Simulation summary

crystal; space group; theory; result
Sr10N5BrCl4; R-3m; DFT-r2SCAN; "electron effective mass for density of states calculations 1.3 m₀; N_C (300 K) 3.8e+19 cm⁻³; energy separation between the two lowest conduction bands 0.02 eV; effective mass of holes 14 m₀; density of states effective mass of holes 24 m₀; N_v at 300 K 2.9e+21 cm⁻³"
Ca2GaSbP; P21/m; r2SCAN+rVV10; DOS at E_F with SOC 0.38 per eV per atom
InNi2Sc; P63/mmc, no. 194; DFT-r2SCAN; density of states at the Fermi level 0.66 per eV per atom
CuSc2P4O14; P21/c, no. 14; r2SCAN+U; "shortest P–O bond length 1.50 angstrom; shortest Cu–O bond length 1.93 angstrom; shortest Sc–O bond length 2.02 angstrom"
stannic fluoride; I41/amd, no. 141; DFT-r2SCAN; r2SCAN-calculated gap in the absence of spin-orbit effects 4.38 eV
Pt3NiK2O6; R-3m, no. 166; r2SCAN+U; enthalpy of formation -1.1 eV per atom
PtAc3O6; P2/m, no. 10; DFT-r2SCAN; "m*_h,b 2.7 m₀; valence-band hole effective mass at an angle of 4° to a 3.6 m₀; hole mass 4° off the ab-plane normal 21 m₀"
InZn2La4; R-3m, no. 166; DFT-r2SCAN; "La 5d projected DOS at the Fermi level (states/eV per La atom) 1.16; La 4f projected DOS at the Fermi level (states/eV per La atom) 0.098; Zn 3d projected DOS at the Fermi level (states/eV per Zn atom) 0.015; In 5s projected DOS at the Fermi level (states/eV per In atom) 0.038; In 5p projected DOS at the Fermi level (states/eV per In atom) 0.20"
Hf4Co2IrCu; R-3m; DFT-r2SCAN; "Hf 5d projected DOS at the Fermi level (states/eV per Hf atom) 0.47; Co 3d projected DOS at the Fermi level (states/eV per Co atom) 0.14; Ir 5d projected DOS at the Fermi level (states/eV per Ir atom) 0.086; Cu 3d projected DOS at the Fermi level (states/eV per Cu atom) 0.11"
SnHgSe; Cmme, no. 67; r2SCAN+rVV10; "Re ε_r at 633 nm wavelength 13; optical dielectric constant (imaginary part, 633 nm) 32"
Li7N4H5; Pna21, no. 33; DFT-HSE06; "calculated smallest direct band-gap energy E_g,dir 3.83 eV; calculated band gap in the presence of spin-orbit coupling 3.83 eV"
LaSbS2Br2; P21/c; r2SCAN+rVV10; enthalpy of formation -1.5 eV per atom